KBaSrLa3Ca6 (I4mm) was studied in optB86b-vdW (remark: doubtful: it includes the strain energy of another functional's geometry), where its mixing energy relative to Ba2SrLa3Ca6 and K2SrLa3Ca6 in the I4mm structure equals 13.91 meV/atom.